β-Si3N4(0001) with surface densities of 6.0 nm⁻² for NH2 and 6.0 nm⁻² for NH, band of the torsion of NH2 bonded to N (mixed with the skeletal bend at Mo bonded to four F and two N; one mode per cell) at the reacting site after the step N-MoF5* + N2H4 → N-MoF4(NHNH2)* + HF (earlier: MoF6 binds at N-H and loses F as HF; one surface proton had also moved), 1.5 nm² surface cell by GGA-PBEsol (remark: not checked against measurements; the product may have lower forms; less sure, as it couples to atoms that were held; rough, from few k-points) → in-plane IR intensity per cell (x + y) 16 km/mol
amorphous oxide with a metal composition of In:Ga:Zn = 2:1:3, O atom (neighbours Zn at 1.91 Å (which has 4 O), Ga at 1.91 Å (4 O), Zn at 1.96 Å (4 O), In at 2.26 Å (6 O); 2.78 Å from the defect) at an O vacancy (charge 0; the missing O was bonded to 2 In and 1 Zn; nearest metals In at 2.0 Å, Zn at 2.3 Å, In at 2.6 Å, Zn at 2.6 Å and In at 3.0 Å), 1 eV broadening, energies calibrated against the measured ZnO peak by LAK with a full core hole on r2SCAN geometries (remark: not checked against measurements; a learned potential made the glass; it may ionize in a larger cell) → σ_peak (O K-edge absorption, 1st of 3 peaks) 1.00 Mb, σ_peak (O K-edge, 2nd of 3 peaks) 1.02 Mb, O K-edge XANES peak cross-section (peak 3 of 3) 0.41 Mb
amorphous Ga2O3, Ga atom (neighbours O at 1.87, 1.88, 2.00 and 2.08 Å; H at 1.77 Å; nearest metal Ga at 2.87 Å; 1.77 Å from the defect) at an O vacancy holding two H (charge +2; as one H on metal and a hydroxyl; the missing O was bonded to 3 Ga; nearest metals Ga at 1.8 Å, Ga at 1.8 Å, Ga at 2.3 Å, Ga at 2.9 Å and Ga at 3.3 Å) by r²SCAN (remark: not checked against measurements; a learned potential made the glass; without the cell's charged background, about 0.2 eV higher per unit of positive charge; with the core hole its sign may differ) → Ga 1s binding energy shift in the initial-state approximation, relative to the Ga mean in the pristine film 0.84 eV, initial-state gallium 1s core-electron binding energy minus that of the same atom without the defect 0.84 eV
GeO2 on (001)-oriented Ge, Ge atom (bonded to 4 Ge at 2.43 to 2.46 Å; 2.8 Å from the defect's centre; 8.0 Å into the Ge from the interface) at interstitial H (charge -1; 7.8 Å into the Ge from the interface) in a stack by HSE06 ΔSCF (remark: atoms' shifts narrowly missed their lab check; one small model of the interface) → Ge 2p core-level shift relative to the mean binding energy inside defect-free Ge -0.41 eV
magnesium monoxide (MgO) in Fm-3m, #225, (Li_Mg–N_O) defect complex, charge +1, spin 1/2, about C1 symmetry, nucleus: O with 6 Mg at 2.09 to 2.16 Å, 2.77 Å from the atom with the most spin by r2SCAN on HSE06 geometries (remark: this charge is never the stable one; the sign means little, as η is near 1) → CQ(¹⁷O) -0.71 MHz
gas-phase dissociation Ir(iPr-amd)(C2H4) → Ir(C2H4) + iPr-amd, iPr-amd: N,N'-diisopropylacetamidinato by B2GP-PLYP-D3(BJ)//ωB97X-D3(BJ) (remark: not checked against measurements) → bond strength (BDE, 0 K) 3.97 eV
AlFI3 on the Al-terminated (110) surface of D0₂₃ ZrAl3 by rev-vdW-DF2 (remark: this method missed its lab check; some starts fell apart, so it may be short-lived) → ΔEf [Al(s), HF(g), HI(g), H2(g) reference] -6.39 eV
one additional Ar atom incorporated in an amorphous TiN matrix, in one cell, at the most stable site, with nearby atoms Ti 2.68, Ti 2.71, N 2.76, N 2.77, Ti 2.82, Ti 2.89, N 2.93, N 2.94, N 3.06, N 3.07, Ti 3.23, Ti 3.36, Ti 3.37 Å away by r²SCAN (remark: a most stable site has a host atom moved to another place, and a lower one may have been missed; a learned potential made the glass) → q_Bader(Ar) -0.15 e, approx. partial volume V_Ar 9.0 Å³, maximum host-atom displacement (N atom) 4.75 angstrom
orthorhombic (Pca2_1) ZrO2(001) ferroelectric capacitor with Ti-terminated TiN(111) electrodes at zero bias, 8 cation planes thick, rock-salt TiN strained to fit the film, abrupt single-domain model, polarization counted from cubic fluorite, with 1 O removed for each outermost cation at its top interface by LDA on r2SCAN+rVV10 geometries (remark: not checked against measurements; a band edge is near the Fermi level in r2SCAN+rVV10, so carriers may spill into the film; electrons in the film probably pin an interface's barrier; such voltages were far off in lab checks, mostly with the wrong sign) → built-in bias Vbi (TE minus BE electron barrier, D = 0) 0.07 V
zinc-blende cadmium(II) telluride in F-43m, #216, Ru_Cd center, total magnetization (μB): 4 for q = 0, 3 for q = -1 by r²SCAN (remark: such energies were too low in their lab check) → vertical emission energy for recombination of a conduction band electron with the defect in charge state 0 0.14 eV, E_abs for electron photoemission to the conduction band from q = -1 (vertical) 0.39 eV, vertical emission energy for recombination of a valence band hole with the defect in charge state -1 0.78 eV, E_opt (vertical), hole photoionization to the valence band from charge 0 1.03 eV
Mg and Ti co-doped wurtzite AlN (8.33% and 8.33% of cation sites, respectively), (0001) layer, -1% biaxial strain, one quasi-random Al40Mg4Ti4N48 structure, lowest polarization-inversion path found with no constraint on the path, 48 formula units by LDA (remark: not checked against measurements) → activation barrier for ferroelectric switching 84.5 meV per formula unit
low-density a-InGaZnO4 (ρ = 4.75 g/cm³), interstitial H (charge 0; as a hydroxyl; nearest metals Ga at 2.4 Å, Zn at 2.6 Å, In at 2.7 Å, Ga at 3.2 Å and Zn at 3.2 Å) by LAK on r2SCAN geometries (remark: not checked against measurements; a learned potential made the glass; it may ionize in a larger cell) → standard deviation of the complete electron paramagnetic resonance line shape from hyperfine coupling to indium, gallium and hydrogen nuclei 604.3 mT, standard deviation σ of the entire In, Ga and H hyperfine pattern in ESR after removing the nucleus with the largest contribution 29.0 mT, spin-density participation ratio normalised to a cell of about 170 atoms 0.026
ceria (ceric oxide), Zr_Ce center by HSE → distance between Zr and its nearest neighbor O in the +3 charge state 2.04 angstrom, off-centre displacement of the Zr atom at charge +3 0.42 angstrom, distance between Zr and its nearest neighbor O in the +2 charge state 2.07 angstrom, off-centre displacement of the Zr atom at charge +2 0.39 angstrom, distance between Zr and its nearest neighbor O in the 0 charge state 2.26 angstrom, off-centre displacement of the Zr atom at charge 0 0.01 angstrom
nickel monosilicide (NiSi) in Pnma, #62, randomly distributed substitutional Hf on Si sites, defect-to-lattice-site ratio 12.0:100, corresponding to 24% of the silicon positions by LDA on PBEsol geometries (remark: the lattice partly rebuilt itself on relaxing; a cell changed shape, which a film might not allow; not fully relaxed) → electronic density of states at the Fermi energy, N(EF) 0.42 states/(eV atom)
a shorted capacitor of tetragonal (P4mm) PbZr0.5Ti0.5O3 (001) between TiC(001) electrodes, 16 cation planes thick, ending in (Zr,Ti)O2 below and PbO above, ordered alloy, rock-salt TiC strained to fit the film, abrupt single-domain model, polarized away from the top interface by TASK on r2SCAN+rVV10 geometries (remark: the same calculation in HSE06 missed its lab check; the electrode is strained by up to 7.7%; carriers spilled into the film in r2SCAN+rVV10, so barriers and fields reflect a pinned band edge, not the interface) → n-type Schottky barrier with polarisation pointing away from the interface 1.80 eV, electron injection barrier at the electrode to which the polarization points 0.03 eV, hole Schottky barrier height with polarization pointing away from the interface 1.63 eV, φBp at the interface where P points from the film into the electrode 3.41 eV
bare GaAs(110), reaction SiH3(NiPr2) → SiH3* + NiPr2* (dissociative adsorption), 1.35 nm² cell by RPBE//r2SCAN+rVV10 (remark: not checked against measurements) → ΔE_ads before reaction (negative if bound) 0.10 eV, energy of reaction, from isolated reactants to product 1.07 eV, reaction energy for the lowest-energy site found, from separated reactants to product 1.06 eV
copper dialuminide (CuAl2) in I4/mcm, #140, randomly distributed substitutional Rh on Cu sites, defect-to-lattice-site ratio 2.9:100, corresponding to 9% of the copper positions by GGA-PBEsol → smallest nearest-neighbour separation between rhodium atoms 2.66 angstrom, closest Rh···Cu contact 2.46 angstrom, closest Rh···Al contact 2.50 angstrom, smallest nearest-neighbour separation between copper atoms 2.31 angstrom, closest Cu···Al contact 2.52 angstrom, smallest nearest-neighbour separation between aluminum atoms 2.69 angstrom
m-phase Hf0.5Zr0.5O2 (P21/c) containing germanium at 3.12% and titanium at 3.12% of all cations, fully relaxed Hf15Zr15GeTiO64 supercell, one special quasi-random structure by r2SCAN+rVV10 (remark: not checked against measurements) → energy difference from the polar Pca2_1 phase, E − E(Pca2_1) -38.1 meV per formula unit
Ruddlesden-Popper phase Sr5Ti4O13 with 2 Ba substituted for Sr in a cell of 2 formula units, energetically most favorable arrangement found, stress-free monoclinic cell (Cm) by DD-PBE0 on r2SCAN+rVV10 geometries (remark: not checked against measurements) → calculated band gap Eg 3.24 eV
cyclo[CCHCHCHCHCH] adsorbed on Ru/Si-terminated CsCl-type RuSi(110) precovered with 12.3 Si per nm², supercell area of 0.97 nm² by r2SCAN+rVV10//rev-vdW-DF2 (remark: the same calculation in rev-vdW-DF2 missed its lab check on clean surfaces; the surface itself rearranges) → E_form using CH4 gas and H2 gas as references 6.92 eV, adsorption energy relative to that on the clean surface (positive = destabilized) -0.10 eV
amorphous In-Ga-Zn oxide (In:Ga:Zn = 1:3:2), O atom (bonded to 1 In, 1 Ga and 1 Zn; 3.25 Å from the defect) at an O vacancy (charge +2; the missing O was bonded to 2 Ga; nearest metals Ga at 1.6 Å, Ga at 2.7 Å, Zn at 2.8 Å, Ga at 3.1 Å and In at 3.5 Å) by r²SCAN (remark: not checked against measurements; a learned potential made the glass; includes a lasting rearrangement of the glass; without the cell's charged background, about 0.2 eV higher per unit of positive charge; with the core hole its sign may differ) → O 1s binding energy shift in the initial-state approximation, relative to the O mean in the pristine film -0.39 eV, initial-state oxygen 1s core-electron binding energy minus that of the same atom without the defect -0.33 eV
rutile tin(IV) oxide, In_Sn center, charge +1, spin 1, about C2v symmetry, nucleus: O with 2 Sn at 2.17 to 2.18 Å and 1 In at 2.31 Å, with the most spin, mean of 2 alike by r2SCAN on HSE06 geometries (remark: in a test radical the isotropic part was over 25% off the all-electron value) → isotropic hyperfine interaction with the oxygen-17 nucleus -43.8 MHz, electron–nuclear dipolar coupling constant T for ¹⁷O (A∥ = A_iso + 2T) -54.9 MHz
Mn at the Σ3 (112)[1-10] symmetric tilt grain boundary in fcc Cu, substituting for Cu, 1.6 solute atoms per nm² by PBEsol + Landauer transport (remark: the same calculation in r2SCAN missed its lab check on pure metals' clean boundaries; the functionals differ widely on the added resistance; what a magnetic solute adds depends strongly on the functional; may not be converged) → solute-induced increase in specific grain boundary resistance 0.070 fΩ m², resistance-area product 0.174 fΩ m², mean electron reflection probability 16.4 %, G/A (Landauer) 0.9429 ×10¹⁵ S/m²
α-aluminum(III) oxide, Mn_i migration, path: the lowest for long-range travel within one plane, charge +1 by HSE (remark: a change of spin could lower the barrier; a rival form or path lies close; the supercell may bias an open shell's anisotropy; not checked against measurements) → slope of migration energy vs. tensile biaxial strain in the (001) plane -170 meV/%, lowest (signed) strain coefficient of the migration energy among orientations, under uniaxial tension along [100] -149 meV/%, upper limit over orientations of the slope of hopping barrier versus tensile strain, uniaxial loading along [100] -9 meV/%
H-terminated (111) face of diamond, one H on every top C atom, ordered monolayer of the alkene C20H40 (C-H* + R-CH=CH2 → C-CH2CH2R*, R = octadecyl) by r2SCAN+rVV10 on rev-vdW-DF2 geometries (remark: this kind of calculation missed its lab check) → energetically most favorable coverage on a per-molecule basis (out of 3.65, 4.56 and 5.21) 4.56 molecules/nm²
amorphous indium zinc oxide with an atomic In:Zn ratio of 2:1, O atom (bonded to 2 In and 2 Zn; 2.81 Å from the defect) at interstitial H (charge -1; as H on metal; nearest metals In at 1.9 Å, In at 1.9 Å, In at 2.5 Å, In at 3.1 Å and In at 3.4 Å) by LAK on r2SCAN geometries (remark: such values missed their lab check; a learned potential made the glass; the structure isn't a minimum in HSE06; usually not the lowest form at this charge; includes a lasting rearrangement of the glass) → ¹⁷O QCC (C_Q) -2.45 MHz
additional palladium atom in the amorphous Si3N4 matrix, ground-state site in each structural model, averaged over models by r²SCAN (remark: not checked against measurements; a learned potential made the glass; the guest binds to a flaw of the glass in some cells; charge or spin leaves the guest in some cells) → E(0/-) - E_VBM 2.28 eV
the aqueous equilibrium [In(H2O)6]³⁺ + C6H18N4 ⇌ [In(C6H18N4)(H2O)2]³⁺ + 4 H2O, ligand, in any protonation state: triethylenetetramine by ωB97M-V/C-PCM//B3LYP-D4 with no outer waters (remark: the same calculation in ωB97M-V/SMD missed its lab check) → binding constant expressed as log10 K at 25 °C 44.1
monoclinic hafnium(IV) oxide, (C_O–La_Hf) defect complex, charge +2, spin 1/2, on the O site with 3 Hf at a mean 2.08 Å, about C1 symmetry, nucleus: Hf with 7 O at 2.02 to 2.27 Å, 3.21 Å from the atom with the most spin by DD-PBE0 on HSE06 geometries (remark: the isotropic part lacks core polarization) → A_iso(¹⁷⁷Hf) 30.9 MHz, ¹⁷⁷Hf dipolar HFC A_dip (A∥ = A_iso + 2A_dip) 2.05 MHz
the reaction Ru(dmbd)(CO)3* → Ru(dmbd)(CO)2* + CO* on Al-terminated RuAl(100) precovered with 1.2 dmbd per nm², 1.61 nm² cell, dmbd: 2,3-dimethylbutadiene by RPBE//rev-vdW-DF2 (remark: the barrier may be far too high, as the path may not begin at the reactant's lowest pose; the saddle has no imaginary mode on a rigid slab; the reactant is unbound in this method, so this means little) → ETS − EIS, with the adsorbed reactant as initial state 1.60 eV
(001) surface of SnF4, reaction Sn(OH)* + F* + H2O(g) → Sn(OH)2* + HF(g) at a top Sn atom (originally bonded to 6 F), 1.65 nm² supercell by ωB97M-V//r2SCAN+rVV10 (remark: not checked against measurements) → reaction energy for uptake of the ligand -0.17 eV
bilayer of PtSSe (Se-Pt-S from the bottom) on PtSSe (S-Pt-Se from the bottom) sliding from AbC AcB to AbC BaC stacking, stacking sequence read from the bottom up, capital letters denote anions by LDA (remark: not checked against measurements) → shear domain wall energy γDW from the Frenkel-Kontorova model 0.991 eV/nm, tensile domain wall energy (Frenkel-Kontorova model) 1.642 eV/nm, Frenkel–Kontorova soliton width for a tensile wall 4.44 nm